{"formula": "B4 P3 Sb1", "sg": "Amm2, no. 38", "case": "uniaxially strained by +1.5% along [100], zero transverse strain", "xc": "r2SCAN", "theoretical minimum direct band gap [eV]": 0.790}
{"formula": "Al2 Fe1 Mn1", "sg": "P4/mmm, no. 123", "case": "ε_biax = +1% in the (100) plane", "xc": "MACE-MPA-0 (machine-learned potential)", "remark": "without LO-TO splitting", "top zone-centre optical mode [cm^-1]": 310}
{"formula": "SrCa3Li2", "sg": "P4mm", "case": "on the lattice of SrCa3Zn2", "xc": "r2SCAN", "phonon-induced electrical resistivity parallel to the basal plane at 300 K [micro-ohm cm]": 15.34, "ρ_ph(300 K) along c [micro-ohm cm]": 15.29, "total EPC strength λ": 0.212, "average distance an electron travels between collisions at 300 K [nm]": 13.04}
{"formula": "ordered RbKAgAs0.5P0.5", "sg": "Pm, no. 6", "xc": "N12", "K_0 [GPa]": 20}
{"formula": "Ca2TeF2", "sg": "I4/mmm", "xc": "PET-MAD-S 1.6 (machine-learned potential)", "arithmetic mean of the Voigt and Reuss shear moduli [GPa]": 34.45, "Young's modulus (Voigt–Reuss–Hill average) [GPa]": 86.05, "single-crystal elastic constant C11 [GPa]": 146.1, "single-crystal elastic constant C12 [GPa]": 3.10, "single-crystal elastic constant C13 [GPa]": 28.92, "single-crystal elastic constant C33 [GPa]": 101.7}
{"formula": "Al2 In1 N3", "sg": "Cmc2_1, no. 36", "xc": "PBEsol", "min. optical phonon freq. at Γ (imag. as negative) [cm^-1]": 126.3, "orientation-averaged phonon thermal conductivity at 300 K [W/m-K]": 59.60, "mean κ_lat of the monoisotopic crystal at T = 300 K [W/m-K]": 59.80}
{"formula": "Hf2Mn2Al3", "sg": "P6/mmm", "xc": "HSE06", "remark": "not the ground state", "K_0 [GPa]": 92}
{"formula": "K4Se3S", "sg": "P3m1", "xc": "HSE06", "E_f [eV/atom]": -1.03}
{"formula": "Ag2 Ga2 Sr1", "sg": "I4/mmm, no. 139", "xc": "AM05", "near-Fermi-level density of states (DOS, window half-width ≈ 0.2 eV) [states/eV per atom]": 0.475}
{"formula": "TeO3", "sg": "R-3c", "case": "+1.5% uniaxial strain along [0001]", "xc": "PBEsol", "min. optical phonon freq. at Γ (imag. as negative) [cm^-1]": 193.8, "orientation-averaged phonon thermal conductivity at 300 K [W/m-K]": 48.02, "phonon thermal conductivity κ_ph in the plane normal to c at 300 K [W/m-K]": 40.72, "κ_L along the c axis at 300 K [W/m-K]": 62.61, "mean κ_lat of the monoisotopic crystal at T = 300 K [W/m-K]": 49.68}
{"formula": "B2 N1 P1", "sg": "P-4m2, no. 115", "case": "pressure: 8 GPa", "xc": "TPSSh", "theoretical minimum direct band gap [eV]": 1.036}
{"formula": "NbZr3", "sg": "Pmm2", "case": "on the lattice of HfZr3", "xc": "WC", "near-Fermi-level density of states (DOS, window half-width ≈ 0.2 eV) [states/eV per atom]": 1.554, "⟨v_F⟩ [10⁵ m/s]": 3.177}